Computed values

1. gas-phase dissociative ionization e⁻ + AsH2(OEt) → AsH2 + OEt⁺ (rearranged) + 2 e⁻: B2GP-PLYP-D3(BJ)//ωB97X-D3(BJ) (remark: not checked against measurements) thermodynamic threshold energy at 0 K 9.13 eV
2. gas-phase dissociative electron attachment e⁻ + InMe(OMe) → In(OMe) + CH3⁻: B2GP-PLYP-D3(BJ)//ωB97X-D3(BJ) (remark: not checked against measurements) thermodynamic threshold energy at 0 K 0.59 eV
3. electron-induced dipolar dissociation of gaseous GeH3(NH2) into GeH3⁺ and NH2⁻: ωB97M-V//ωB97X-D3(BJ) (remark: not checked against measurements) thermodynamic threshold energy at 0 K 10.75 eV
4. gas-phase dissociative electron attachment e⁻ + HfCp(OH)2 → Hf(OH)2 + Cp⁻: ωB97M-V//ωB97X-D3(BJ) (remark: not checked against measurements) thermodynamic threshold energy at 0 K 2.36 eV